Simulation summary

1. t-phase HfO2 (P42/nmc) with 6.25% Al (cation-site basis) and 1.56% compensating O vacancies (O-site basis), polar-phase (111) in-plane lattice, ε_∥ = -3%, this phase in its lowest-energy epitaxial orientation, single quasirandom Hf30Al2O63 supercell: LDA (remark: not checked against measurements; the tetragonal cell is distorted, and is tetragonal only on average) mean optical permittivity 4.95
2. N-incorporated SiO2 on Si(110), Si dangling bond (backed by three O) (charge 0; spin moment 1 μB; 6.1 Å into the amorphous SiO2 from the interface; nearest its centre are Si at 0.0 Å, O at 1.6 Å and O at 1.6 Å) in a stack: PBEsol on HSE06 geometries (remark: atoms' shifts narrowly missed their lab check; one small model of the interface) initial-state O 1s binding-energy shift caused by the defect (mean over 2 atoms 3.6 Å from the defect's centre) 0.01 eV, initial-state O 1s binding-energy shift caused by the defect (mean over 2 atoms 3.7 Å from the defect's centre) 0.01 eV, initial-state Si 2p binding-energy shift caused by the defect (one atom 3.8 Å from the defect's centre) 0.01 eV, initial-state O 1s binding-energy shift caused by the defect (mean over 2 atoms 3.9 Å from the defect's centre) 0.01 eV
3. bare RuAl(110), Cl atom (in Cl3Nb; bonded to Nb; Cl-Nb 2.33 Å) of reacted NbCl5 (split into Cl3Nb (on Al and Ru) and 2 × Cl (on Al and Ru)), coverage 1.00 per nm²: r2SCAN ΔSCF on r2SCAN+rVV10 geometries (remark: its lab check passed, but had no case like this; other products may be lower) core-level Cl 2p3/2 binding energy (from the Fermi level, calibrated to one measured line) 198.64 eV
4. Σ9 (111)/(-1-15)[1-10] asymmetric tilt grain boundary in rock-salt MgO: r2SCAN (remark: from thin grains and few k-points, so it can be tenths of an eV off; the two grains' band edges are offset, which narrows the gap) computed band gap 3.85 eV
5. CH3N(CH2)NH2 adsorbed on Mo/N-terminated β-Mo2N(001): r2SCAN+rVV10//rev-vdW-DF2 (remark: the same calculation in rev-vdW-DF2 missed its lab check) formation energy (against CH4(g), NH3(g) and H2(g)) 1.73 eV
6. amorphous 4:2:3 indium-gallium-zinc oxide, O atom (bonded to 2 In, 1 Ga and 1 Zn; 3.17 Å from the defect) at an O vacancy (charge 0; the missing O was bonded to 1 In, 1 Ga and 2 Zn; nearest metals Ga at 1.7 Å, Zn at 1.9 Å, Zn at 2.0 Å, In at 2.9 Å and Ga at 3.2 Å): r2SCAN (remark: not checked against measurements; a learned potential made the glass; with the core hole its sign may differ) initial-state O 1s binding-energy shift (relative to its element's mean in the defect-free film) 0.81 eV, initial-state O 1s binding-energy shift (relative to the same atom without the defect) 0.15 eV
7. 2,2,6,6-tetramethyl-3,5-heptanedione (enol) adsorbed on TiN(111), with a full layer of O in the places of the next N, and H on one O in three, coverage 0.62 × 10¹⁴ cm⁻², molecular state: r2SCAN+rVV10 (remark: an idealized termination) net Bader charge on the adsorbate 0.02 e, work function change on adsorption -0.33 eV
8. amorphous InGaZnO4 (cooled at 3 K/ps), O atom (bonded to 2 In, 1 Ga and 1 Zn; 2.86 Å from the defect) at interstitial H (charge -1; as H on metal; nearest metals In at 1.9 Å, In at 2.0 Å, Ga at 2.7 Å, Ga at 2.8 Å and Zn at 3.0 Å): r2SCAN (remark: not checked against measurements; a learned potential made the glass; usually not the lowest form at this charge; without the cell's charged background, about 0.2 eV higher per unit of positive charge; with the core hole its sign may differ) initial-state O 1s binding-energy shift (relative to its element's mean in the defect-free film) -0.16 eV, initial-state O 1s binding-energy shift (relative to the same atom without the defect) -0.22 eV